Crystal & Symmetry & Method & Result \\
\hline
CaAuZnGa2 & Imm2 & r2SCAN meta-GGA & ⟨V$_{Bader}$⟩(Ca) 14.3 Å³; ⟨V$_{Bader}$⟩(Au) 28.0 Å³; ⟨V$_{Bader}$⟩(Zn) 16.5 Å³; ⟨V$_{Bader}$⟩(Ga) 19.5 Å³ \\
Au$_{4}$Mg$_{2}$Pd & I4/mmm & r2SCAN meta-GGA & ⟨V$_{Bader}$⟩(Mg) 6.0 Å³; ⟨V$_{Bader}$⟩(Pd) 18.9 Å³; ⟨V$_{Bader}$⟩(Au) 24.2 Å³ \\
Nb$_{7}$Te$_{6}$ & P$\bar{1}$ & r2SCAN meta-GGA & ⟨V$_{Bader}$⟩(Nb) 16.5 Å³; ⟨V$_{Bader}$⟩(Te) 32.4 Å³ \\
AlAu$_{2}$Ga$_{2}$ & P6$_{3}$/mmc & r2SCAN meta-GGA & ⟨V$_{Bader}$⟩(Au) 26.4 Å³; ⟨V$_{Bader}$⟩(Ga) 15.4 Å³; ⟨V$_{Bader}$⟩(Al) 9.1 Å³ \\